At the harmonic transition-state theory on optB88-vdW//rev-vdW-DF2 level, the SiH3Cl* → SiH3* + Cl* step on a CoSi(100) slab with Co/Si termination and 3.2 Me-amd per nm² already adsorbed (1.56 nm² cell, Me-amd: N,N'-dimethylacetamidinate) (remark: the same calculation in rev-vdW-DF2 missed its lab check on clean surfaces' barriers; the layer rearranges into a lower form than its reference; the layer has a lower arrangement that the search missed) shows a log10 of the backward rate constant in s⁻¹ (300 °C, per site at unit coverages) of 0.2.
At the harmonic transition-state theory on rev-vdW-DF2 level, the reaction AlH(CH3)2* → AlH(CH3)* + CH3* on Al-terminated RuAl(100) precovered with 3.1 (Cp) per nm² (1.61 nm² cell) (remark: this method missed its lab check on clean surfaces' barriers; no saddle, and the path may rise further) shows a log10 of the backward rate constant in s⁻¹ (300 °C, per site at unit coverages) of 6.9.
At the harmonic transition-state theory on rev-vdW-DF2 level, the dissociation of adsorbed Si3H8 into adsorbed SiH3SiH2SiH2 and H on the Nb-covered, Si-terminated NbSi2(10-12) surface (16.9 Nb nm⁻²) (A = 1.53 nm²) (remark: this method missed its lab check on clean surfaces' barriers; the surface itself rearranges; the layer rearranges into a lower form than its reference; an adsorbed state may be short-lived; the layer is metastable; no saddle, as the path falls straight to the products; may be too fast, as any rise to the separated fragments isn't counted; a reactant or product has no intact minimum; further bonds break past the saddle) shows a log10 of the backward rate constant in s⁻¹ (300 °C, per site at unit coverages) of -9.5.
At the harmonic transition-state theory on r2SCAN+rVV10//rev-vdW-DF2 level, the reaction HCHO* → HCO* + H* on Ru(0001) precovered with 1.9 chd per nm² (1.59 nm² cell, chd: 1,3-cyclohexadiene) (remark: the same calculation in rev-vdW-DF2 missed its lab check on clean surfaces' barriers; an adsorbed state may be short-lived) shows a log10 of the backward rate constant in s⁻¹ (300 °C, per site at unit coverages) of 7.1.
According to harmonic transition-state theory on r2SCAN+rVV10//rev-vdW-DF2, the reaction RhH(CO)4* → Rh(CO)4* + H* on Rh(111) precovered with 6.0 CO per nm² (1.01 nm² cell) (remark: the same calculation in rev-vdW-DF2 missed its lab check on clean surfaces' barriers; a ligand is bound by another atom than usual; the layer rearranges into a higher form than its reference, and a lower one may exist; the slab's lower magnetic state isn't used) has a log10 of the backward rate constant in s⁻¹ (300 °C, per site at unit coverages) of 3.9.
At the harmonic transition-state theory on optB88-vdW//rev-vdW-DF2 level, the reaction MoCp2Cl2* + B* → MoCp2Cl* + BCl* on Mo(110) (remark: the same calculation in rev-vdW-DF2 missed its lab check on barriers; an adsorbate's ring lies on the surface, and has nearly left its metal; the barrier may be far too high, as the path may not begin at the reactant's lowest pose) shows a log10 of the backward rate constant in s⁻¹ (300 °C, per site at unit coverages) of -21.7.
According to harmonic transition-state theory on optB88-vdW//rev-vdW-DF2, the reaction SiH4* + Cl* → SiH3* + HCl* on Ru/Si-terminated CsCl-type RuSi(110) precovered with 7.2 Cl per nm² (A = 0.97 nm²) (remark: the same calculation in rev-vdW-DF2 missed its lab check on clean surfaces' barriers; an adsorbed state may be short-lived; the surface itself rearranges; the layer rearranges into a higher form than its reference, and a lower one may exist) has a log10 of the backward rate constant in s⁻¹ (300 °C, per site at unit coverages) of 6.7.
According to harmonic transition-state theory on rev-vdW-DF2, the reaction Zr(C2H5)CpCl2* + H* → ZrCpCl2* + C2H6* on Al-terminated D023-ZrAl3(110) (remark: this method missed its lab check on barriers; the barrier may be far too high, as the path may not begin at the reactant's lowest pose; the path may not begin at the reactant's pose) has a log10 of the backward rate constant in s⁻¹ (300 °C, per site at unit coverages) of -1.1.
At the harmonic transition-state theory on RPBE//rev-vdW-DF2 level, the surface step Si3H8* → SiH3SiH2* + SiH3* on Si-terminated tetragonal WSi2(112) with a preadsorbed Si coverage of 14.5 nm⁻² (A = 1.24 nm²) (remark: an adsorbed state may be short-lived; the surface itself rearranges; the layer rearranges into a lower form than its reference; the search may have missed a lower arrangement of the layer) shows a log10 of the backward rate constant in s⁻¹ (300 °C, per site at unit coverages) of -10.6.
At the harmonic transition-state theory on rev-vdW-DF2 level, the reaction AlH(CH3)2I* + Cu* → Al(CH3)2I* + CuH* on Al/Cu-terminated θ-CuAl2(101) (remark: this method missed its lab check on barriers; an adsorbate has partly split; further bonds break past the saddle) shows a log10 of the backward rate constant in s⁻¹ (300 °C, per site at unit coverages) of 11.2.
According to harmonic transition-state theory on r2SCAN+rVV10//rev-vdW-DF2, the surface dissociation step Si3H8* + * → SiH3SiH2SiH2* + H* on Si/Ti-terminated Ti5Si3(0001) (remark: the same calculation in rev-vdW-DF2 missed its lab check on barriers; run without spin, with rev-vdW-DF2's change with spin added; the program warned about an electronic state; an adsorbate has partly split; it probably has a faster way to split) has a log10 of the backward rate constant in s⁻¹ (300 °C, per site at unit coverages) of -7.0.
According to harmonic transition-state theory on rev-vdW-DF2, the reaction AlCl* → Al* + Cl* on Al/Rh-terminated RhAl(110) precovered with 8.9 O per nm² (A = 1.01 nm²) (remark: this method missed its lab check on clean surfaces' barriers; the surface itself rearranges; the saddle has no imaginary mode on a rigid slab; the layer rearranges into a higher form than its reference, and a lower one may exist; may include a further rebuilding of the surface) has a log10 of the backward rate constant in s⁻¹ (300 °C, per site at unit coverages) of 4.3.
According to harmonic transition-state theory on r2SCAN+rVV10//rev-vdW-DF2, the dissociation of Ir(cyclo[C(CH2)CHCHCHCH])(COD)* into Ir(COD)* and cyclo[C(CH2)CHCHCHCH]* on the Ir(100) surface (cod: 1,5-cyclooctadiene) (remark: the same calculation in rev-vdW-DF2 missed its lab check on barriers) has a log10 of the backward rate constant in s⁻¹ (300 °C, per site at unit coverages) of -0.3.
At the harmonic transition-state theory on r2SCAN+rVV10//rev-vdW-DF2 level, the reaction SiH2I2* → SiHI2* + H* on Si-terminated NiSi2(111) precovered with 5.2 CH2CHCH2 per nm² (1.15 nm² cell) (remark: the same calculation in rev-vdW-DF2 missed its lab check on clean surfaces' barriers; the surface itself rearranges; the layer rearranges into a higher form than its reference, and a lower one may exist; the layer has a lower arrangement that the search missed; the search may have missed a lower arrangement of the layer; the barrier may be too low, as DFT didn't follow the whole path) shows a log10 of the backward rate constant in s⁻¹ (300 °C, per site at unit coverages) of 2.8.
At the harmonic transition-state theory on RPBE//rev-vdW-DF2 level, the dissociation of SiH3CH3* into CH3* and SiH3* on the Si-terminated CoSi2(111) slab precovered by PF3 at 1.8 per nm² (A = 1.12 nm²) shows a log10 of the backward rate constant in s⁻¹ (300 °C, per site at unit coverages) of -6.1 and a log10 of the reaction probability per collision from the gas (300 °C, if the layer doesn't block it) of -21.1.
At the harmonic transition-state theory on r2SCAN+rVV10//rev-vdW-DF2 level, the reaction Si2H6* → 2 SiH3* on Ni-terminated δ-Ni2Si(100) (axes b < a < c) precovered with 13.4 Si per nm² (A = 1.05 nm²) (remark: the same calculation in rev-vdW-DF2 missed its lab check on clean surfaces' barriers; the surface itself rearranges) shows a log10 of the backward rate constant in s⁻¹ (300 °C, per site at unit coverages) of -15.7.
At the harmonic transition-state theory on optB88-vdW//rev-vdW-DF2 level, the reaction Sc(cyclo[C(CH2)CHCHCHCH])(MeCp)2* → Sc(MeCp)2* + cyclo[C(CH2)CHCHCHCH]* on Sc/Si-terminated ScSi(010) (axes c < a < b) (remark: the same calculation in rev-vdW-DF2 missed its lab check on barriers) shows a log10 of the backward rate constant in s⁻¹ (300 °C, per site at unit coverages) of 6.0.
At the harmonic transition-state theory on rev-vdW-DF2 level, the reaction Ni(CH3CH(CH3)NCHCHNC(CH3)CH3)(iPr-dad)* → Ni(iPr-dad)* + CH3CH(CH3)NCHCHNC(CH3)CH3* on Al-terminated Ni2Al3(10-11) (iPr-dad: 1,4-diisopropyl-1,4-diazabutadiene) (remark: this method missed its lab check on barriers; no saddle, as the path falls straight to the products; a reactant or product has no intact minimum) shows a log10 of the backward rate constant in s⁻¹ (300 °C, per site at unit coverages) of 2.5.
According to harmonic transition-state theory on optB88-vdW//rev-vdW-DF2, the dissociation of adsorbed SiH3SiH2 into adsorbed SiH3 and SiH2 on Si-terminated Mo3Si(110) with 5.9 preadsorbed O atoms per nm² (A = 1.35 nm²) (remark: the same calculation in rev-vdW-DF2 missed its lab check on clean surfaces' barriers; the layer rearranges into a higher form than its reference, and a lower one may exist) has a log10 of the backward rate constant in s⁻¹ (300 °C, per site at unit coverages) of 7.1.
According to harmonic transition-state theory on optB88-vdW//rev-vdW-DF2, bond scission in adsorbed SiH2F2 yielding SiH2F* + F* on the Ni/Si termination of NiSi(010) (Miller indices for b < a < c) (remark: the same calculation in rev-vdW-DF2 missed its lab check on barriers; a bond is so stretched that an adsorbate may be little more than its pieces) has a log10 of the backward rate constant in s⁻¹ (300 °C, per site at unit coverages) of 2.3.
At the harmonic transition-state theory on r2SCAN+rVV10//rev-vdW-DF2 level, the elementary step NiCl2* → NiCl* + Cl* on NiAl(110) (Al/Ni termination, Ni precoverage 22.4 nm⁻²) (A = 0.94 nm²) (remark: the same calculation in rev-vdW-DF2 missed its lab check on clean surfaces' barriers; the surface itself rearranges; may include the slab's own magnetism; the layer rearranges into a higher form than its reference, and a lower one may exist; an adsorbed state may be short-lived; the layer rearranges into a lower form than its reference; the saddle has no imaginary mode on a rigid slab; the program warned about an electronic state; the saddle is mainly another motion than the bond's breaking) shows a log10 of the backward rate constant in s⁻¹ (300 °C, per site at unit coverages) of 11.5.
At the harmonic transition-state theory on RPBE//rev-vdW-DF2 level, the reaction Pt(Cp)* → Pt(cyclo[CCHCHCHCH])* + H* on Pt(111) (remark: an adsorbate's ring lies on the surface, and has nearly left its metal; the barrier may be too low, as DFT didn't follow the whole path) shows a log10 of the backward rate constant in s⁻¹ (300 °C, per site at unit coverages) of 9.4.
At the harmonic transition-state theory on RPBE//rev-vdW-DF2 level, the reaction SiH3CH3* → CH3* + SiH3* on Si-terminated IrSi(011) (axes b < a < c) precovered with 7.6 Si per nm² (A = 1.57 nm²) (remark: the surface itself rearranges) shows a log10 of the backward rate constant in s⁻¹ (300 °C, per site at unit coverages) of -9.5 and a log10 of the reaction probability per collision from the gas (300 °C) of -20.1.
According to harmonic transition-state theory on r2SCAN+rVV10//rev-vdW-DF2, the dissociation of adsorbed SiBrI into adsorbed SiI and Br on Si/Ti-terminated C54 TiSi2(131) (a < b < c setting) (remark: the same calculation in rev-vdW-DF2 missed its lab check on barriers; further bonds break past the saddle) has a log10 of the backward rate constant in s⁻¹ (300 °C, per site at unit coverages) of 7.6.